First-principles data

- Ru [P63/mmc], free-standing 0.47 nm diameter [10-10] nanowire, 6 atoms per repeat: PBEsol on rescaled r²SCAN geometries (remark: this method missed its lab check on elements' work functions) work function 4.08 eV
- WC [P-6m2], free-standing 0.83 nm diameter [10-10] nanowire, 26 atoms per repeat, as W13C13: DFT (r2SCAN) (remark: this method missed its lab check on elements' work functions; magnetic here, unlike the bulk, perhaps spuriously) work function 4.37 eV